DFT results

| crystal | space group | system | theory | remark | substitution energy E<sub>sub</sub> [eV] |
|---|---|---|---|---|---|
| Cs2InBiI6 | R-3 | Sn substituting for Bi, 1 in 4 | r²SCAN | doubtful | -0.19 |
| NiCu<sub>6</sub>Al | P4/mmm, no. 123 | substitutional Pt on the Cu site (next to 2 Al, 8 Cu and 2 Ni), 1 out of 24 | r²SCAN | - | -0.90 |
| VIr<sub>2</sub>Co | P4/mmm, no. 123 | substitutional Nb on the vanadium site, 1 out of 8 | r2SCAN+SOC | doubtful: it includes the strain energy of another functional's geometry | -0.11 |
| Ba<sub>2</sub>Bi<sub>2</sub>O<sub>7</sub> | Imma, no. 74 | substitutional Cs on the Ba site (site 2 of 2), 1 out of 8 | HSE06 | - | 6.11 |
| La6As3TeSe2 | P-1 | S substituting for Se, 1 in 6 | r2SCAN+D4 | doubtful: it includes the strain energy of another functional's geometry | -0.25 |
| TiSnS<sub>2</sub>Se<sub>2</sub> | Imm2, no. 44 | substitutional Sb on the Ti site, 1 out of 6 | PBEsol | - | 2.93 |
| TaZn<sub>3</sub> | P4/mmm, no. 123 | substitutional W on the Ta site, 1 out of 8 | HSE06 | - | 1.09 |
| Cr<sub>3</sub>Ni<sub>5</sub> | Cmmm, no. 65 | substitutional Co on the Ni site (site 1 of 3), 1 out of 20 | PBEsol | doubtful | 0.03 |